Computed values

Ti2N2ClBr, neutral Cl-on-Br antisite defect in a sheet, 24 atoms/cell by DFT (PBEsol) (remark: doubtful) -> conduction band minimum below the vacuum level 5.67 eV
GaInN2, thin film exposing the (11-20) face, ~8 Å thick, indexed on the ordered crystal's axes, outermost In replaced by Al by DFT (PBEsol) -> conduction band minimum below the vacuum level 4.55 eV
Cu3InO2(0001) surface in #166, 13.1 Å slab by PBE+U -> conduction band minimum below the vacuum level 3.69 eV
ZnCdS2(11-20) surface in #156, 3.9 Å slab by DFT (PBEsol) -> conduction band minimum below the vacuum level 3.61 eV
SnPbSSe(11-20) surface in #160, 4.2 Å slab by DFT (PBEsol) -> conduction band minimum below the vacuum level 3.39 eV
wurtzite HgTe in P63mc, (10-10) surface, 8.0 Å film by revPBE -> conduction band minimum below the vacuum level 4.03 eV [observed: HgTe (F-43m): electron affinity 5.5 eV]
ZnMgTe2(11-20) surface in #160, 4.4 Å slab by r2SCAN meta-GGA -> conduction band minimum below the vacuum level 2.78 eV
Zn4Mg2S3Te3(010) surface in #8, 12.4 Å slab by HSE06@PBE -> conduction band minimum below the vacuum level 3.37 eV
PtAsF in #156, two-dimensional (2D) nanosheet, N = 2 layers by rev-vdW-DF2 (remark: doubtful) -> conduction band minimum below the vacuum level 4.38 eV
SnSi2 in I41/amd, (101) surface, 4.0 Å film, hydrogen-capped by AM05 -> conduction band minimum below the vacuum level 3.33 eV
Zn2SeTe(11-20) surface in #156, 8.3 Å slab by DFT (PBE) -> conduction band minimum below the vacuum level 3.50 eV
chalcopyrite AlCuS2(110) surface, 7.5 Å slab by PBE+D3 -> conduction band minimum below the vacuum level 3.73 eV